When monoclinic C8H11FN6O7 [No. 9] is calculated with r²SCAN+rVV10, the distance between the nearest hydrogen and oxygen atoms is 0.98 Å, the distance between the nearest hydrogen and nitrogen atoms is 1.02 Å, the distance between the nearest carbon and hydrogen atoms is 1.08 Å, the distance between the nearest carbon and oxygen atoms is 1.22 Å, the distance between the nearest oxygen and nitrogen atoms is 1.23 Å and the distance between the nearest carbon and nitrogen atoms is 1.32 Å. When Tl2ZnSiSe4 [I-42m] is calculated with r²SCAN+rVV10, the distance between the nearest silicon and selenium atoms is 2.30 Å, the distance between the nearest zinc and selenium atoms is 2.49 Å and the nearest-neighbour Tl–Tl distance is 3.18 Å. We ran r²SCAN+U on cubic Mn3Cr4CmO12 [No. 204] and found that its distance between the nearest manganese and oxygen atoms is 1.93 Å, its distance between the nearest chromium and oxygen atoms is 1.98 Å and its Cm–O nearest-neighbor distance is 2.62 Å. When K3NiPd2O6 [C2/m] is calculated with r²SCAN+U, the distance between the nearest palladium and oxygen atoms is 2.04 Å, the distance between the nearest nickel and oxygen atoms is 2.09 Å and the distance between the nearest potassium and oxygen atoms is 2.61 Å. We ran DFT (r2SCAN) on orthorhombic Au11Mg [No. 65] and found that its nearest-neighbour Au–Au distance is 2.87 Å and its distance between the nearest magnesium and gold atoms is 2.87 Å. We ran DFT (r2SCAN) on tetragonal MoNpCdO6 [No. 102] and found that its distance between the nearest molybdenum and oxygen atoms is 1.90 Å, its distance between the nearest neptunium and oxygen atoms is 2.18 Å and its distance between the nearest cadmium and oxygen atoms is 2.24 Å. When tetragonal Ni5GeSb [No. 123] is calculated with DFT (r2SCAN), the distance between the nearest nickel and germanium atoms is 2.34 Å, the nearest-neighbour Ni–Ni distance is 2.59 Å and the distance between the nearest nickel and antimony atoms is 2.59 Å. We ran r²SCAN+rVV10 on triclinic C12H9BrN2O2S [No. 2] and found that its distance between the nearest hydrogen and nitrogen atoms is 1.01 Å, its distance between the nearest carbon and hydrogen atoms is 1.08 Å, its nearest-neighbour C–C distance is 1.38 Å, its distance between the nearest carbon and nitrogen atoms is 1.38 Å, its distance between the nearest oxygen and sulfur atoms is 1.44 Å and its distance between the nearest carbon and bromine atoms is 1.90 Å. When LaRhTe [P3m1] is calculated with DFT (r2SCAN), the distance between the nearest rhodium and tellurium atoms is 2.63 Å and the distance between the nearest lanthanum and rhodium atoms is 3.21 Å. We ran r²SCAN+rVV10 on monoclinic TaHg3Se2F6 [No. 12] and found that its distance between the nearest tantalum and fluorine atoms is 1.91 Å and its distance between the nearest mercury and selenium atoms is 2.48 Å. We ran DFT (r2SCAN) on monoclinic MnY2C2 [No. 12] and found that its distance between the nearest manganese and carbon atoms is 1.91 Å and its distance between the nearest yttrium and carbon atoms is 2.40 Å. When MoPd4Pt4 [I4/mmm] is calculated with DFT (r2SCAN), the nearest-neighbour Pd–Pd distance is 2.69 Å, the distance between the nearest molybdenum and palladium atoms is 2.72 Å and the distance between the nearest molybdenum and platinum atoms is 2.73 Å. When orthorhombic MoSnCsF6 [No. 74] is calculated with r²SCAN+U, the distance between the nearest molybdenum and fluorine atoms is 2.05 Å, the distance between the nearest tin and fluorine atoms is 2.32 Å and the distance between the nearest cesium and fluorine atoms is 3.16 Å. We ran r²SCAN+rVV10 on RbPH [P1] and found that its distance between the nearest phosphorus and hydrogen atoms is 1.44 Å and its distance between the nearest rubidium and hydrogen atoms is 2.74 Å. When Ba2AgZn4Si3 [P-4m2] is calculated with DFT (r2SCAN), the distance between the nearest zinc and silicon atoms is 2.54 Å, the distance between the nearest silver and zinc atoms is 2.61 Å and the distance between the nearest barium and silicon atoms is 3.39 Å. We ran r²SCAN+rVV10 on monoclinic NbHgBr6 [No. 12] and found that its distance between the nearest niobium and bromine atoms is 2.50 Å and its distance between the nearest mercury and bromine atoms is 2.75 Å. When orthorhombic MnCuLiCl4 [No. 74] is calculated with r²SCAN+U, the distance between the nearest copper and chlorine atoms is 2.29 Å, the distance between the nearest manganese and chlorine atoms is 2.51 Å and the distance between the nearest lithium and chlorine atoms is 2.53 Å. When orthorhombic VMnMg2N4 [No. 31] is calculated with DFT (r2SCAN), the distance between the nearest vanadium and nitrogen atoms is 1.78 Å, the distance between the nearest manganese and nitrogen atoms is 1.92 Å and the distance between the nearest magnesium and nitrogen atoms is 2.05 Å. We ran DFT (r2SCAN) on TiTa3Ru4 [Pmmm] and found that its distance between the nearest titanium and ruthenium atoms is 2.65 Å and its distance between the nearest tantalum and ruthenium atoms is 2.71 Å. When Ti5Ge3 [P63/mcm] is calculated with DFT (r2SCAN), the distance between the nearest titanium and germanium atoms is 2.58 Å and the nearest-neighbour Ti–Ti distance is 2.60 Å. We ran DFT (r2SCAN) on tetragonal Zn2TaMg [No. 123] and found that its distance between the nearest tantalum and zinc atoms is 2.79 Å and its distance between the nearest magnesium and zinc atoms is 2.80 Å. When monoclinic Cu2BiSe3 [No. 12] is calculated with r²SCAN+rVV10, the distance between the nearest copper and selenium atoms is 2.41 Å and the distance between the nearest bismuth and selenium atoms is 2.81 Å. When rhombohedral SnBi3Ag3Se8 [No. 166] is calculated with r²SCAN+rVV10, the distance between the nearest tin and selenium atoms is 2.74 Å, the distance between the nearest silver and selenium atoms is 2.82 Å and the distance between the nearest bismuth and selenium atoms is 2.93 Å. When Rh3Zn5 [Cmmm] is calculated with DFT (r2SCAN), the distance between the nearest rhodium and zinc atoms is 2.52 Å and the nearest-neighbour Zn–Zn distance is 2.58 Å.